Simulation summary

transition-state theory on rev-vdW-DF2//r2SCAN+rVV10 run on Ge(111), with one F on each top Ge atom, etch step (*Ge)3GeF + HCl(g) → (*Ge)2GeClF + *GeH (HCl breaking the Ge-Ge back bond), 1.25 nm² cell (remark: r2SCAN+rVV10 missed its lab check on barriers) finished: log10 of the rate per empty site in s⁻¹ for gas-phase reactant at 1 Torr crossing the barrier at 25 °C = -19.0, log10 of the rate per empty site in s⁻¹ for gas-phase reactant at 1 Torr crossing the barrier at 250 °C = -9.7, log10 of the rate per empty site in s⁻¹ for gas-phase reactant at 1 Torr crossing the barrier at 600 °C = -4.6, log10 k_ads→TS (s⁻¹) at 25 °C, adsorbed state as reactant = -11.2
transition-state theory on HSE06-D3(BJ)//r2SCAN+rVV10 with a CCSD(T) cluster correction run on H-terminated Si(100)-(2×1) (one H per dimer atom), etch step (*Si)2(*SiH)Si• + SF4(g) → (*Si)2(*SiH)SiF + SF3(g) (the dangling bond taking F from SF4), 1.18 nm² cell (remark: this method missed its lab check on barriers; semilocal DFT tends to lower or remove radicals' barriers) finished: log10 reaction rate (s⁻¹ per free site, from gas, 1 Torr, 25 °C) = -4.2, log10 reaction rate (s⁻¹ per free site, from gas, 1 Torr, 250 °C) = -1.7, log10 reaction rate (s⁻¹ per free site, from gas, 1 Torr, 600 °C) = -0.1, log10 of the elementary-step rate constant in s⁻¹ from the adsorbed state at T = 25 °C = 3.4, log10 of the elementary-step rate constant in s⁻¹ from the adsorbed state at T = 250 °C = 7.6, log10 of the elementary-step rate constant in s⁻¹ from the adsorbed state at T = 600 °C = 9.9
transition-state theory on RPBE//r2SCAN+rVV10 run on α-quartz SiO2(0001) with 9.7 geminal silanols per nm², etch step (*O)SiF3 + PF3(g) → *OPF2 + SiF4(g) (PF3 breaking the last Si-O back bond; once the site has reacted with 1 HF), 1.44 nm² cell (remark: r2SCAN+rVV10 missed its lab check on barriers; this method's largest rise lies between other states) finished: log10 reaction rate (s⁻¹ per free site, from gas, 1 Torr, 25 °C) = -61.8, log10 reaction rate (s⁻¹ per free site, from gas, 1 Torr, 250 °C) = -35.5, log10 reaction rate (s⁻¹ per free site, from gas, 1 Torr, 600 °C) = -21.4
transition-state theory on r2SCAN+rVV10 run on H-covered AlN(000-1), reaction InCH3(g) + H* → InH(CH3)* (insertion in a surface bond) at a surface N atom, H on three top atoms in four, 1.00 nm² cell (remark: not checked against measurements) finished: log10 reaction rate (s⁻¹ per free site, from the gas, 1 Torr, 1100 °C) = 1.7, log10 reaction rate (s⁻¹ per free site, from the gas, 1 Torr, 1350 °C) = 2.0, log10 reaction rate (s⁻¹ per free site, from the gas, 1 Torr, 1600 °C) = 2.2, log10 surface reaction rate constant (s⁻¹, from the adsorbed state, 1100 °C) = 8.2, log10 surface reaction rate constant (s⁻¹, from the adsorbed state, 1350 °C) = 9.0, log10 surface reaction rate constant (s⁻¹, from the adsorbed state, 1600 °C) = 9.6
transition-state theory on HSE06-D3(BJ)//r2SCAN+rVV10 run on LaF3(0001), ligand transfer F* + CCl4 → Cl* + CFCl3, which hands Cl to a top La atom (originally bonded to 9 F), 1.33 nm² cell (remark: r2SCAN+rVV10 missed its lab check on barriers; a lower path may exist; other bonds change too) finished: log10 of the rate per empty site in s⁻¹ for gas-phase reactant at 1 Torr crossing the barrier at 150 °C = -13.0, log10 of the rate per empty site in s⁻¹ for gas-phase reactant at 1 Torr crossing the barrier at 250 °C = -10.0, log10 of the rate per empty site in s⁻¹ for gas-phase reactant at 1 Torr crossing the barrier at 350 °C = -8.0, log10 k_ads→TS (s⁻¹) at 150 °C, adsorbed state as reactant = -8.5, log10 k_ads→TS (s⁻¹) at 250 °C, adsorbed state as reactant = -4.4, log10 k_ads→TS (s⁻¹) at 350 °C, adsorbed state as reactant = -1.5
transition-state theory on RPBE//r2SCAN+rVV10 run on Ga-adatom-stabilized clean GaN(0001)-(2×2) surface, reaction NH2N(CH3)2(g) → NH2* + N(CH3)2* (dissociative adsorption; NH2 goes to the Ga rest atom and N(CH3)2 to the Ga adatom) at an adatom and the nearest rest atom (bare Ga and bare Ga), 1.05 nm² cell (remark: r2SCAN+rVV10 missed its lab check on barriers) finished: base-10 logarithm of the per-site rate (s⁻¹, per free site) of barrier crossing from the gas at 1 Torr and 700 °C = -0.8, base-10 logarithm of the per-site rate (s⁻¹, per free site) of barrier crossing from the gas at 1 Torr and 900 °C = -0.3, base-10 logarithm of the per-site rate (s⁻¹, per free site) of barrier crossing from the gas at 1 Torr and 1100 °C = 0.0, log10 k_ads→TS (k in s⁻¹) at 700 °C = 9.6, log10 k_ads→TS (k in s⁻¹) at 900 °C = 10.3, log10 k_ads→TS (k in s⁻¹) at 1100 °C = 10.7
transition-state theory on HSE06-D3(BJ)//r2SCAN+rVV10 run on fluorinated monoclinic ZrO2(-111), with 18.0 F per nm², ligand transfer F* + SiCl(CH3)3 → Cl* + SiF(CH3)3, which hands Cl to a top Zr atom (originally bonded to 5 F and 3 O), 1.33 nm² cell (remark: r2SCAN+rVV10 missed its lab check on barriers; a lower path may exist; the products lie above the transition state; the starting site has a lower form; the surface is metastable, as it has a lower form) finished: log10 of the rate per empty site in s⁻¹ for gas-phase reactant at 1 Torr crossing the barrier at 150 °C = -6.1, log10 of the rate per empty site in s⁻¹ for gas-phase reactant at 1 Torr crossing the barrier at 250 °C = -5.0, log10 of the rate per empty site in s⁻¹ for gas-phase reactant at 1 Torr crossing the barrier at 350 °C = -4.1, log10 k_ads→TS (s⁻¹) at 150 °C, adsorbed state as reactant = -2.2, log10 k_ads→TS (s⁻¹) at 250 °C, adsorbed state as reactant = 0.3, log10 k_ads→TS (s⁻¹) at 350 °C, adsorbed state as reactant = 2.1
transition-state theory on HSE06-D3(BJ)//r2SCAN+rVV10 run on otherwise H-terminated 4H-SiC(0001) with bilayer steps, reaction H(g) + CH3* → CH4(g) (abstraction by a radical) at a surface C atom at a step's edge, a neighbouring C bears H, 2.62 nm² cell (remark: r2SCAN+rVV10 missed its lab check on barriers) finished: base-10 logarithm of the per-site rate (s⁻¹, per free site) of barrier crossing from the gas at 1 Torr and 1100 °C = 1.5, base-10 logarithm of the per-site rate (s⁻¹, per free site) of barrier crossing from the gas at 1 Torr and 1350 °C = 2.1, base-10 logarithm of the per-site rate (s⁻¹, per free site) of barrier crossing from the gas at 1 Torr and 1600 °C = 2.5